{"formula": "SrNi4P2", "case": "(001) slab, thickness ≈ 9 Å, indices referred to the ordered cell, Zr substituted for the outermost Sr", "xc": "DFT (PBEsol)", "mean distance to the nearest neighbour [Å]": 2.316, "height between the outermost atoms [Å]": 7.043, "distance from a replaced site to the nearest atom of the rest of the film [Å]": 2.641}
{"formula": "orthorhombic CaV2O5", "sg": "Pmmn", "case": "chromium replacing vanadium (Cr_{V}), 1 in every 8 substituted", "xc": "r²SCAN+rVV10", "remark": "not the ground state", "net spin moment of the cell [μB]": 9, "largest spin moment on one atom [μB]": 1.683}
{"formula": "tetragonal CaRuFeP2", "sg": "I-4m2", "case": "tellurium replacing phosphorus (Te_{P}), 1 in every 10 substituted", "xc": "r2SCAN meta-GGA", "lattice constant a [Å]": 3.953, "lattice constant c [Å]": 10.28, "mean distance from the doped site to its 4 nearest neighbours [Å]": 2.511, "change in volume per atom [%]": 4.979}
{"formula": "trigonal BaSi2", "sg": "P-3m1", "case": "neutral Si-on-Ba antisite, 27-atom cell", "xc": "DFT (PBEsol)", "density of states within about 0.4 eV of the Fermi level [states/eV per atom]": 0.375}
{"formula": "monoclinic Ti3Se4", "sg": "C2/m", "case": "(010) slab, 6.9 Å thick layer", "xc": "r2SCAN meta-GGA", "mean distance to the nearest neighbour [Å]": 2.461, "distance between the film's outermost nuclei [Å]": 6.145, "shortest distance between two atoms [Å]": 2.418}
{"formula": "cubic Ba2IrZnO6", "sg": "Fm-3m", "case": "sulfur replacing oxygen (S_{O}), dopant: S, 16.7%", "xc": "r2SCAN meta-GGA", "remark": "not the ground state", "mean distance from the doped site to its 2 nearest neighbours [Å]": 2.363, "change in volume per atom [%]": 20.22}
{"formula": "rhombohedral ZrS2", "sg": "R-3m", "case": "two-dimensional structure, 1-layer", "xc": "HISS", "electron effective mass [electron masses]": 0.49}
{"formula": "trigonal Hf2ZrS4Te2", "sg": "P3m1", "case": "neutral zirconium vacancy (V_{Zr}), simulation box of 36 atoms", "xc": "SOGGA", "density of states within about 0.4 eV of the Fermi level [states/eV per atom]": 0.247}